Simulation summary

formula & system & functional & remark & IR intensity per cell with the field normal to the surface [km/mol] \\
\hline
amorphous SiO2 slab bearing 4.1 OH per square nanometer of surface & band of the rock of CH3 bonded to C (mixed with the C-C stretch of CH3 bonded to C; 2 modes per cell) at the reacting site before the step O-H* + O-Ru(EtCp)* → (O)2Ru* + EtCpH (earlier: Ru(EtCp)(dmpd) binds at O-H and loses dmpd as Hdmpd; dmpd = 2,4-dimethylpentadienyl), lateral cell size 1.5 nm² & rev-vdW-DF2 & not checked against measurements; one small patch, and a learned potential made the glass & 1.5 \\
β-Si3N4(0001) with NH2 and NH coverages of 6.0 and 6.0 nm⁻² & band of the antisymmetric N-H stretch of weakly hydrogen-bonded NH2 bonded to Si (one mode per cell) at the reacting site after the step N-HfCl3* + N2H4 → N-HfCl2(NHNH2)* + HCl (earlier: HfCl4 binds at N-H and loses Cl as HCl), lateral cell size 1.5 nm² & rev-vdW-DF2 & not checked against measurements; the product may have lower forms & 5.3 \\
Si(001)-(2×1) slab with the remaining surface sites passivated by hydrogen & band of the scissor of BH2 bonded to two Si (one mode per cell) at the reacting site after the step BH3(g) → BH2* + H* (at neighbouring atoms of two dimers in one row (bare Si and bare Si)), lateral cell size 2.4 nm² & rev-vdW-DF2 & not checked against measurements; the product may have lower forms & 6.5 \\